Computed values

## the gas-phase ion-pair formation e⁻ + Mn(NH2)(CO)3 → Mn(NH2)(CO)2⁻ + CO⁺ + e⁻
ωB97M-V//ωB97X-D3(BJ) results
remark: not checked against measurements; unsure, as CCSD(T) disagrees; the double hybrid and the other functionals disagree; a ground state's spin is unsure; spin-contaminated
thermochemical threshold at 0 K: 13.92 eV

## gas-phase dissociative ionization e⁻ + MnCp(CO)2(CNMe) → Mn(CO)2(CNMe)⁺ + Cp + 2 e⁻, CNMe: methyl isocyanide
ωB97M-V//ωB97X-D3(BJ) results
remark: the double hybrid and the other functionals disagree
thermochemical threshold at 0 K: 9.71 eV

## gas-phase dissociative electron attachment e⁻ + Hf(CF3)(NMe2)3 → Hf(CF3)(NMe2)2⁻ + NMe2
PBE0-D3(BJ)//ωB97X-D3(BJ) results
remark: not checked against measurements
thermochemical threshold at 0 K: 3.81 eV

## gas-phase dissociative electron attachment e⁻ + Pt(C2Me2)(CO)2 → Pt(CO)2⁻ + MeC≡CMe, C2Me2: 2-butyne
PBE0-D3(BJ)//ωB97X-D3(BJ) results
remark: not checked against measurements
thermochemical threshold at 0 K: 0.33 eV

## gas-phase ion-pair formation e⁻ + SeH(OSiMe3) → Se(OSiMe3)⁺ + H⁻ + e⁻
r2SCAN-D4//ωB97X-D3(BJ) results
remark: not checked against measurements
thermochemical threshold at 0 K: 10.14 eV

## gas-phase dissociative electron attachment e⁻ + NbF5(NMe3) → NbF4(NMe3) + F⁻
PBE0-D3(BJ)//ωB97X-D3(BJ) results
remark: not checked against measurements
thermochemical threshold at 0 K: 1.99 eV

## gas-phase dissociative ionization e⁻ + Ru(vtms)(CO)3 → Ru(CO)3 + SiMe3(vinyl)⁺ + 2 e⁻, vtms: vinyltrimethylsilane
B2GP-PLYP-D3(BJ)//ωB97X-D3(BJ) results
remark: not checked against measurements
thermochemical threshold at 0 K: 10.99 eV

## gas-phase dissociative electron attachment e⁻ + MoCl4(thf)2 → MoCl4(thf)⁻ + THF, thf: tetrahydrofuran
B2GP-PLYP-D3(BJ)//ωB97X-D3(BJ) results
remark: not checked against measurements
thermochemical threshold at 0 K: -1.63 eV

## gas-phase dissociative ionization e⁻ + TaO(OH)(OtBu)2 → Ta(OH)(OtBu)2 + O⁺ + 2 e⁻
B2GP-PLYP-D3(BJ)//ωB97X-D3(BJ) results
remark: not checked against measurements
thermochemical threshold at 0 K: 21.72 eV

## the gas-phase dissociative ionization e⁻ + Pt(OH)(hfac) → Pt(OH) + hfac⁺ (rearranged) + 2 e⁻, hfac: hexafluoroacetylacetonato
ωB97M-V//ωB97X-D3(BJ) results
remark: not checked against measurements
thermochemical threshold at 0 K: 13.51 eV

## the gas-phase dissociative ionization e⁻ + Cu(nacnac)(NCMe) → Cu(nacnac) + MeCN⁺ + 2 e⁻, NCMe: acetonitrile, nacnac: N,N'-dimethyl-2,4-pentanediiminato
PBE0-D3(BJ)//ωB97X-D3(BJ) results
remark: not checked against measurements
thermochemical threshold at 0 K: 12.77 eV

## gas-phase dissociative ionization e⁻ + Nb(tBu)Cl4 → Nb(tBu)Cl3 + Cl⁺ + 2 e⁻
r2SCAN-D4//ωB97X-D3(BJ) results
remark: not checked against measurements
thermochemical threshold at 0 K: 16.15 eV

## gas-phase dissociative ionization e⁻ + SiH(NMe2)3 → Si(NMe2)3⁺ + H + 2 e⁻
CCSD(T)//ωB97X-D3(BJ) results
remark: not checked against measurements
thermochemical threshold at 0 K: 8.84 eV

## the gas-phase dissociative electron attachment e⁻ + LaEt2(OH) → LaEt(OH)⁻ + C2H5
ωB97M-V//ωB97X-D3(BJ) results
remark: not checked against measurements
thermochemical threshold at 0 K: 2.05 eV

## EI fragmentation Co(CF3)(CO)4 + e⁻ → [CF3]⁺ + Co(CO)4 + 2e⁻ (gas phase)
r2SCAN-D4//ωB97X-D3(BJ) results
remark: not checked against measurements; the double hybrid and the other functionals disagree
thermochemical threshold at 0 K: 11.22 eV

## gas-phase dissociative electron attachment e⁻ + MnCp(CO)2(N2) → Mn(CO)2(N2)⁻ + Cp
B2GP-PLYP-D3(BJ)//ωB97X-D3(BJ) results
remark: not checked against measurements; the double hybrid and the other functionals disagree; a ground state's spin is unsure
thermochemical threshold at 0 K: 5.26 eV

## gas-phase dissociative electron attachment e⁻ + Sn(OH)(Me-amd) → Sn(Me-amd) + OH⁻, Me-amd: N,N'-dimethylacetamidinato
CCSD(T)//ωB97X-D3(BJ) results
remark: not checked against measurements
thermochemical threshold at 0 K: 2.19 eV

## gas-phase dissociative ionization e⁻ + IrCp(CO)(thf) → Ir(CO)(thf) + Cp⁺ + 2 e⁻, thf: tetrahydrofuran
r2SCAN-D4//ωB97X-D3(BJ) results
remark: not checked against measurements
thermochemical threshold at 0 K: 10.96 eV

## gas-phase dissociative electron attachment e⁻ + TeMe(NEt2) → TeMe + NEt2⁻
PBE0-D3(BJ)//ωB97X-D3(BJ) results
remark: not checked against measurements
thermochemical threshold at 0 K: 1.01 eV

## gas-phase dissociative ionization e⁻ + WO2Et2 → W(O)Et2 + O⁺ + 2 e⁻
CCSD(T)//ωB97X-D3(BJ) results
remark: not checked against measurements; a ground state's spin is unsure
thermochemical threshold at 0 K: 21.16 eV

## gas-phase ion-pair formation e⁻ + SeMe(NEt2) → Se(NEt2)⁺ + CH3⁻ + e⁻
B2GP-PLYP-D3(BJ)//ωB97X-D3(BJ) results
remark: not checked against measurements
thermochemical threshold at 0 K: 9.56 eV

## gas-phase ion-pair formation e⁻ + MoOCl(NEtMe) → MoO(NEtMe)⁺ + Cl⁻ + e⁻
CCSD(T)//ωB97X-D3(BJ) results
remark: not checked against measurements; some of this molecule's thresholds have a large triples correction; a ground state's spin is unsure
thermochemical threshold at 0 K: 8.05 eV

## gas-phase dissociative ionization of MoO2Cl2(thf) forming atomic O⁺ and the neutral THF adduct MoOCl2(thf) plus 2 e⁻, thf: tetrahydrofuran
ωB97M-V//ωB97X-D3(BJ) results
remark: not checked against measurements; a ground state's spin is unsure
thermochemical threshold at 0 K: 19.05 eV

## gas-phase dissociative ionization e⁻ + CoCp(chd) → Co(chd) + Cp⁺ + 2 e⁻, chd: 1,3-cyclohexadiene
ωB97M-V//ωB97X-D3(BJ) results
remark: not checked against measurements; the double hybrid and the other functionals disagree; a ground state's spin is unsure
thermochemical threshold at 0 K: 12.51 eV